Computed values

formula  symmetry  system  functional  result
La4InGe  #11  La-site Ba (Ba_La) (next to 2 Ge and 1 In), sublattice concentration 1/16  PET-OMat-S (machine-learned potential)  ΔE_sub 0.6 eV
NbCoP  #62  (010) facet, thickness t = 7.1 Å  r²SCAN+rVV10  surface energy per unit area 3.0 J m⁻²